## a-InGaZnO₄ at a low density of 4.75 g/cm³, O atom (neighbours Zn at 1.93 Å (which has 3 O), In at 2.09 Å (4 O), In at 2.09 Å (5 O); 2.86 Å from the defect) at an O vacancy holding one H (charge +1; as H on metal; the missing O was bonded to 2 In, 1 Ga and 1 Zn; nearest metals Zn at 2.1 Å, Ga at 2.2 Å, In at 2.6 Å, In at 2.7 Å and Ga at 3.3 Å)
r2SCAN ΔSCF results
remark: not checked against measurements; a learned potential made the glass; without the cell's charged background, about 0.2 eV higher per unit of positive charge
core-level O 1s binding-energy shift (relative to its element's mean in the defect-free film): 0.55 eV

## N-incorporated SiO₂ on Si(110), O atom (bonded to 2 Si at 1.60 to 1.66 Å with an angle of 158°; 3.2 Å from the defect's centre; 0.7 Å into the amorphous SiO2 from the interface) at a Si dangling bond (backed by three Si, a centre of the Pb family) (charge -1; 0.4 Å into the Si from the interface) in a stack
HSE06 ΔSCF results
remark: atoms' shifts narrowly missed their lab check; one small model of the interface
core-level O 1s binding-energy shift (relative to the same atom without the defect): -0.59 eV

## Si, O–N defect pair (Oᵢ–Nᵢ), charge -1, atom: O with 2 Si at 1.64 to 1.65 Å, part of the defect
HSE06 ΔSCF on r2SCAN geometries results
remark: such values missed their lab check; one k-point can split like atoms by about 0.3 eV
core-level O 1s binding-energy shift (relative to interstitial O at charge 0): 0.07 eV

## monoclinic HfO₂(010) sandwiched between W(110) electrodes with 5.6 additional O atoms/nm², O atom (bonded to 4 Hf at 2.12 to 2.39 Å; 3.5 Å from the defect's centre; 4.1 Å into the monoclinic HfO2(010) from the electrode's outer plane) at N on O's site (1.7 Å into the monoclinic HfO2(010) from the electrode's outer plane) in a stack
PBEsol ΔSCF on r2SCAN geometries results
remark: atoms' shifts narrowly missed their lab check; one small model of the interface; the shift's zero is unsure by a few tenths of an eV
core-level O 1s binding-energy shift (relative to the mean line 3 to 5.5 Å from the metal in the monoclinic HfO2(010) without the defect): 0.33 eV
initial-state part of the O 1s shift (relative to the mean line 3 to 5.5 Å from the metal in the monoclinic HfO2(010) without the defect): 0.33 eV
final-state (screening) part of the O 1s shift (relative to the mean line 3 to 5.5 Å from the metal in the monoclinic HfO2(010) without the defect): 0.00 eV